First-principles data

With DFT-HSE06, we obtain for carbon incorporated on the nitrogen sublattice complexed with germanium incorporated on the silicon sublattice in beta-Si3N4 (lowest-energy configuration for each charge state) (remark: the supercell may bias an open shell's anisotropy; not checked against measurements) a CTL (+1/0) referenced to the valence band edge, cell volume changed hydrostatically by -1.5% of 1.297 eV, a CTL (+1/0) referenced to the valence band edge, cell volume changed hydrostatically by +1.5% of 1.157 eV, a Fermi level above EV at which the stable charge state changes between +1 and 0, with -2% biaxial strain in the (001) plane of 1.162 eV, a Fermi level above EV at which the stable charge state changes between +1 and 0, with +2% biaxial strain in the (001) plane of 1.353 eV, a thermodynamic transition level (+1/0) relative to the valence band maximum, uniaxial stress along [100] giving -1% strain, energetically preferred orientation of 1.210 eV and a thermodynamic transition level (+1/0) relative to the valence band maximum, uniaxial stress along [100] giving +1% strain, energetically preferred orientation of 1.238 eV.

Calculations on aluminum incorporated on the silicon sublattice complexed with boron incorporated on the silicon sublattice in 4H-SiC (lowest-energy configuration for each charge state) with DFT-HSE06 (remark: not checked against measurements) yield a CTL (0/-1) referenced to the valence band edge, cell volume changed hydrostatically by -1.5% of 0.454 eV, a CTL (0/-1) referenced to the valence band edge, cell volume changed hydrostatically by +1.5% of 0.445 eV, a Fermi level above EV at which the stable charge state changes between 0 and -1, with +2% biaxial strain in the (001) plane of 0.316 eV, a thermodynamic transition level (0/-1) relative to the valence band maximum, uniaxial stress along [100] giving -1% strain, energetically preferred orientation of 0.380 eV and a thermodynamic transition level (0/-1) relative to the valence band maximum, uniaxial stress along [100] giving +1% strain, energetically preferred orientation of 0.380 eV.

With DFT-HSE06, we obtain for scandium incorporated on the hafnium sublattice complexed with an interstitial copper atom in monoclinic HfO2 in P2_1/c (lowest-energy configuration for each charge state) (remark: the supercell may bias an open shell's anisotropy; not checked against measurements) a CTL (+2/+1) referenced to the valence band edge, cell volume changed hydrostatically by -1.5% of 0.879 eV, a CTL (+2/+1) referenced to the valence band edge, cell volume changed hydrostatically by +1.5% of 0.902 eV, a Fermi level above EV at which the stable charge state changes between +2 and +1, with -2% biaxial strain in the (001) plane of 0.915 eV, a Fermi level above EV at which the stable charge state changes between +2 and +1, with +2% biaxial strain in the (001) plane of 0.914 eV, an ε(+2/+1) − E_VBM under [100] uniaxial stress at -1% strain of 0.886 eV and an ε(+2/+1) − E_VBM under [100] uniaxial stress at +1% strain of 0.882 eV.

Calculations on In on Ga's site next to interstitial H in wurtzite GaN in P63mc (in its lowest form at each charge) with DFT-HSE06 (remark: not checked against measurements) yield a CTL (+1/-1) referenced to the valence band edge, cell volume changed hydrostatically by -1.5% of 2.840 eV, a CTL (+1/-1) referenced to the valence band edge, cell volume changed hydrostatically by +1.5% of 2.826 eV, a Fermi level above EV at which the stable charge state changes between +1 and -1, with -2% biaxial strain in the (001) plane of 2.768 eV, a Fermi level above EV at which the stable charge state changes between +1 and -1, with +2% biaxial strain in the (001) plane of 2.752 eV, a thermodynamic transition level (+1/-1) relative to the valence band maximum, uniaxial stress along [100] giving -1% strain, energetically preferred orientation of 2.791 eV and a thermodynamic transition level (+1/-1) relative to the valence band maximum, uniaxial stress along [100] giving +1% strain, energetically preferred orientation of 2.821 eV.

With DFT-HSE06, we obtain for hafnium incorporated on the aluminum sublattice complexed with zirconium incorporated on the aluminum sublattice in alpha-Al2O3 in R-3c (lowest-energy configuration for each charge state) (remark: the supercell may bias an open shell's anisotropy; its two charges lie on unlike sites or axes; not checked against measurements) a CTL (0/-1) referenced to the valence band edge, cell volume changed hydrostatically by -1.5% of 6.867 eV, a CTL (0/-1) referenced to the valence band edge, cell volume changed hydrostatically by +1.5% of 6.705 eV, a Fermi level above EV at which the stable charge state changes between 0 and -1, with -2% biaxial strain in the (001) plane of 6.505 eV, a Fermi level above EV at which the stable charge state changes between 0 and -1, with +2% biaxial strain in the (001) plane of 6.816 eV, a thermodynamic transition level (0/-1) relative to the valence band maximum, uniaxial stress along [100] giving -1% strain, energetically preferred orientation of 6.719 eV and a thermodynamic transition level (0/-1) relative to the valence band maximum, uniaxial stress along [100] giving +1% strain, energetically preferred orientation of 6.749 eV.

Calculations on germanium incorporated on the yttrium sublattice complexed with germanium incorporated on the yttrium sublattice in cubic Y2O3 in Ia-3 (lowest-energy configuration for each charge state) with DFT-HSE06 (remark: its two charges lie on unlike sites or axes; not checked against measurements) yield a CTL (+2/0) referenced to the valence band edge, cell volume changed hydrostatically by -1.5% of 3.476 eV, a CTL (+2/0) referenced to the valence band edge, cell volume changed hydrostatically by +1.5% of 3.276 eV, an Ev-referenced +2/0 charge-state transition energy at -2% biaxial strain in the (001) plane, most favourable orientation of 3.521 eV, an Ev-referenced +2/0 charge-state transition energy at +2% biaxial strain in the (001) plane, most favourable orientation of 3.248 eV, a thermodynamic transition level (+2/0) relative to the valence band maximum, uniaxial stress along [110] giving -1% strain, energetically preferred orientation of 3.401 eV and a thermodynamic transition level (+2/0) relative to the valence band maximum, uniaxial stress along [110] giving +1% strain, energetically preferred orientation of 3.369 eV.

With DFT-HSE06, we obtain for hafnium incorporated on the lanthanum sublattice complexed with a vacancy on the lanthanum sublattice in A-type La2O3 (lowest-energy configuration for each charge state) (remark: not checked against measurements) a CTL (0/-2) referenced to the valence band edge, cell volume changed hydrostatically by -1.5% of 1.657 eV, a CTL (0/-2) referenced to the valence band edge, cell volume changed hydrostatically by +1.5% of 1.655 eV, a Fermi level above EV at which the stable charge state changes between 0 and -2, with -2% biaxial strain in the (001) plane of 1.508 eV, a Fermi level above EV at which the stable charge state changes between 0 and -2, with +2% biaxial strain in the (001) plane of 1.664 eV, a thermodynamic transition level (0/-2) relative to the valence band maximum, uniaxial stress along [100] giving -1% strain, energetically preferred orientation of 1.608 eV and a thermodynamic transition level (0/-2) relative to the valence band maximum, uniaxial stress along [100] giving +1% strain, energetically preferred orientation of 1.642 eV.

Calculations on nitrogen incorporated on the oxygen sublattice complexed with an interstitial hydrogen atom in alpha-quartz GeO2 in P3_121 (lowest-energy configuration for each charge state) with DFT-HSE06 (remark: the supercell may bias an open shell's anisotropy; not checked against measurements) yield a CTL (+1/0) referenced to the valence band edge, cell volume changed hydrostatically by -1.5% of 1.379 eV, a CTL (+1/0) referenced to the valence band edge, cell volume changed hydrostatically by +1.5% of 1.356 eV, a Fermi level above EV at which the stable charge state changes between +1 and 0, with -2% biaxial strain in the (001) plane of 1.399 eV, a Fermi level above EV at which the stable charge state changes between +1 and 0, with +2% biaxial strain in the (001) plane of 1.316 eV, a thermodynamic transition level (+1/0) relative to the valence band maximum, uniaxial stress along [100] giving -1% strain, energetically preferred orientation of 1.378 eV and a thermodynamic transition level (+1/0) relative to the valence band maximum, uniaxial stress along [100] giving +1% strain, energetically preferred orientation of 1.357 eV.

Calculations on aluminum incorporated on the silicon sublattice complexed with boron incorporated on the silicon sublattice in sinoite (Si2N2O) (lowest-energy configuration for each charge state) with DFT-HSE06 (remark: the supercell may bias an open shell's anisotropy; its two charges lie on unlike sites or axes; not checked against measurements) yield a CTL (0/-1) referenced to the valence band edge, cell volume changed hydrostatically by -1.5% of 0.968 eV, a CTL (0/-1) referenced to the valence band edge, cell volume changed hydrostatically by +1.5% of 0.929 eV, a Fermi level above EV at which the stable charge state changes between 0 and -1, with -2% biaxial strain in the (001) plane of 1.065 eV, a Fermi level above EV at which the stable charge state changes between 0 and -1, with +2% biaxial strain in the (001) plane of 0.910 eV, an ε(0/-1) − E_VBM under [100] uniaxial stress at -1% strain of 0.974 eV and an ε(0/-1) − E_VBM under [100] uniaxial stress at +1% strain of 0.916 eV.

With DFT-HSE06, we obtain for substitutional beryllium complexed with substitutional oxygen in cubic diamond (C) (lowest-energy configuration for each charge state) a CTL (0/-1) referenced to the valence band edge, cell volume changed hydrostatically by -1.5% of 2.387 eV, a CTL (0/-1) referenced to the valence band edge, cell volume changed hydrostatically by +1.5% of 2.253 eV, an Ev-referenced 0/-1 charge-state transition energy at -2% biaxial strain in the (001) plane, most favourable orientation of 2.191 eV, an Ev-referenced 0/-1 charge-state transition energy at +2% biaxial strain in the (001) plane, most favourable orientation of 1.838 eV, a thermodynamic transition level (0/-1) relative to the valence band maximum, uniaxial stress along [110] giving -1% strain, energetically preferred orientation of 2.251 eV and a thermodynamic transition level (0/-1) relative to the valence band maximum, uniaxial stress along [110] giving +1% strain, energetically preferred orientation of 2.128 eV.

Calculations on gallium incorporated on the indium sublattice in bixbyite In2O3 in Ia-3 (lowest-energy configuration for each charge state) with DFT-HSE06 (remark: the supercell may bias an open shell's anisotropy; not checked against measurements) yield a CTL (+1/0) referenced to the valence band edge, cell volume changed hydrostatically by -1.5% of 0.200 eV, a CTL (+1/0) referenced to the valence band edge, cell volume changed hydrostatically by +1.5% of 0.264 eV, an Ev-referenced +1/0 charge-state transition energy at -2% biaxial strain in the (001) plane, most favourable orientation of 0.269 eV, an Ev-referenced +1/0 charge-state transition energy at +2% biaxial strain in the (001) plane, most favourable orientation of 0.325 eV, a thermodynamic transition level (+1/0) relative to the valence band maximum, uniaxial stress along [110] giving -1% strain, energetically preferred orientation of 0.233 eV and a thermodynamic transition level (+1/0) relative to the valence band maximum, uniaxial stress along [110] giving +1% strain, energetically preferred orientation of 0.243 eV.

With DFT-HSE06, we obtain for Be on Ga's site next to Ti on Ga's site in β-Ga2O3 in C2/m (in its lowest form at each charge) (remark: the supercell may bias an open shell's anisotropy; its two charges lie on unlike sites or axes; not checked against measurements) a CTL (0/-1) referenced to the valence band edge, cell volume changed hydrostatically by -1.5% of 4.094 eV, a CTL (0/-1) referenced to the valence band edge, cell volume changed hydrostatically by +1.5% of 4.002 eV, a Fermi level above EV at which the stable charge state changes between 0 and -1, with -2% biaxial strain in the (001) plane of 4.207 eV, a Fermi level above EV at which the stable charge state changes between 0 and -1, with +2% biaxial strain in the (001) plane of 3.784 eV, an ε(0/-1) − E_VBM under [100] uniaxial stress at -1% strain of 4.060 eV and an ε(0/-1) − E_VBM under [100] uniaxial stress at +1% strain of 4.031 eV.

With DFT-HSE06, we obtain for aluminum incorporated on the hafnium sublattice complexed with tantalum incorporated on the hafnium sublattice in ordered Hf0.5Zr0.5O2 in Pc (chemically ordered alloy, most stable configuration at every charge state) (remark: the supercell may bias an open shell's anisotropy; not checked against measurements) a CTL (+1/0) referenced to the valence band edge, cell volume changed hydrostatically by -1.5% of 0.901 eV, a CTL (+1/0) referenced to the valence band edge, cell volume changed hydrostatically by +1.5% of 0.924 eV, a Fermi level above EV at which the stable charge state changes between +1 and 0, with -2% biaxial strain in the (001) plane of 0.937 eV, a Fermi level above EV at which the stable charge state changes between +1 and 0, with +2% biaxial strain in the (001) plane of 0.875 eV, an ε(+1/0) − E_VBM under [100] uniaxial stress at -1% strain of 0.922 eV and an ε(+1/0) − E_VBM under [100] uniaxial stress at +1% strain of 0.902 eV.

With DFT-HSE06, we obtain for aluminum incorporated on the zinc sublattice complexed with aluminum incorporated on the zinc sublattice in zinc-blende ZnS (lowest-energy configuration for each charge state) (remark: the pair may not be bound; not checked against measurements) a CTL (+2/0) referenced to the valence band edge, cell volume changed hydrostatically by -1.5% of 3.009 eV, a CTL (+2/0) referenced to the valence band edge, cell volume changed hydrostatically by +1.5% of 3.048 eV, an Ev-referenced +2/0 charge-state transition energy at -2% biaxial strain in the (001) plane, most favourable orientation of 2.925 eV, an Ev-referenced +2/0 charge-state transition energy at +2% biaxial strain in the (001) plane, most favourable orientation of 2.950 eV, a thermodynamic transition level (+2/0) relative to the valence band maximum, uniaxial stress along [110] giving -1% strain, energetically preferred orientation of 2.971 eV and a thermodynamic transition level (+2/0) relative to the valence band maximum, uniaxial stress along [110] giving +1% strain, energetically preferred orientation of 3.001 eV.

With DFT-HSE06, we obtain for nickel incorporated on the tin sublattice in rutile SnO2 (lowest-energy configuration for each charge state) (remark: the spin is unsure; the supercell may bias an open shell's anisotropy; not checked against measurements) a CTL (-1/-2) referenced to the valence band edge, cell volume changed hydrostatically by -1.5% of 2.145 eV, a CTL (-1/-2) referenced to the valence band edge, cell volume changed hydrostatically by +1.5% of 1.921 eV, a Fermi level above EV at which the stable charge state changes between -1 and -2, with -2% biaxial strain in the (001) plane of 2.239 eV, a Fermi level above EV at which the stable charge state changes between -1 and -2, with +2% biaxial strain in the (001) plane of 1.845 eV, an ε(-1/-2) − E_VBM under [100] uniaxial stress at -1% strain of 2.056 eV and an ε(-1/-2) − E_VBM under [100] uniaxial stress at +1% strain of 2.014 eV.

With DFT-HSE06, we obtain for calcium incorporated on the aluminum sublattice complexed with zinc incorporated on the aluminum sublattice in wurtzite AlN (lowest-energy configuration for each charge state) (remark: not checked against measurements) a CTL (0/-1) referenced to the valence band edge, cell volume changed hydrostatically by -1.5% of 0.915 eV, a CTL (0/-1) referenced to the valence band edge, cell volume changed hydrostatically by +1.5% of 0.906 eV, a Fermi level above EV at which the stable charge state changes between 0 and -1, with -2% biaxial strain in the (001) plane of 1.107 eV, a Fermi level above EV at which the stable charge state changes between 0 and -1, with +2% biaxial strain in the (001) plane of 0.725 eV, a thermodynamic transition level (0/-1) relative to the valence band maximum, uniaxial stress along [100] giving -1% strain, energetically preferred orientation of 0.950 eV and a thermodynamic transition level (0/-1) relative to the valence band maximum, uniaxial stress along [100] giving +1% strain, energetically preferred orientation of 0.877 eV.

Calculations on silicon incorporated on the gallium sublattice complexed with a vacancy on the gallium sublattice in cubic GaP (lowest-energy configuration for each charge state) with DFT-HSE06 (remark: not checked against measurements) yield a CTL (-1/-2) referenced to the valence band edge, cell volume changed hydrostatically by -1.5% of 0.858 eV, a CTL (-1/-2) referenced to the valence band edge, cell volume changed hydrostatically by +1.5% of 0.889 eV, an Ev-referenced -1/-2 charge-state transition energy at +2% biaxial strain in the (001) plane, most favourable orientation of 0.768 eV, a thermodynamic transition level (-1/-2) relative to the valence band maximum, uniaxial stress along [110] giving -1% strain, energetically preferred orientation of 0.841 eV and a thermodynamic transition level (-1/-2) relative to the valence band maximum, uniaxial stress along [110] giving +1% strain, energetically preferred orientation of 0.861 eV.

With DFT-HSE06, we obtain for bismuth incorporated on the gallium sublattice in ZB GaAs (lowest-energy configuration for each charge state) a CTL (+1/0) referenced to the valence band edge, cell volume changed hydrostatically by -1.5% of 0.756 eV, a CTL (+1/0) referenced to the valence band edge, cell volume changed hydrostatically by +1.5% of 0.728 eV, a Fermi level above EV at which the stable charge state changes between +1 and 0, with -2% biaxial strain in the (001) plane of 0.673 eV, a Fermi level above EV at which the stable charge state changes between +1 and 0, with +2% biaxial strain in the (001) plane of 0.576 eV, an ε(+1/0) − E_VBM under [110] uniaxial stress at -1% strain of 0.685 eV and an ε(+1/0) − E_VBM under [110] uniaxial stress at +1% strain of 0.700 eV.

With DFT-HSE06, we obtain for nitrogen incorporated on the oxygen sublattice complexed with sulfur incorporated on the oxygen sublattice in wurtzite ZnO (lowest-energy configuration for each charge state) (remark: its two charges lie on unlike sites or axes; not checked against measurements) a CTL (+1/0) referenced to the valence band edge, cell volume changed hydrostatically by -1.5% of 0.941 eV, a CTL (+1/0) referenced to the valence band edge, cell volume changed hydrostatically by +1.5% of 1.009 eV, a Fermi level above EV at which the stable charge state changes between +1 and 0, with -2% biaxial strain in the (001) plane of 1.143 eV, a Fermi level above EV at which the stable charge state changes between +1 and 0, with +2% biaxial strain in the (001) plane of 0.878 eV, a thermodynamic transition level (+1/0) relative to the valence band maximum, uniaxial stress along [100] giving -1% strain, energetically preferred orientation of 1.059 eV and a thermodynamic transition level (+1/0) relative to the valence band maximum, uniaxial stress along [100] giving +1% strain, energetically preferred orientation of 0.995 eV.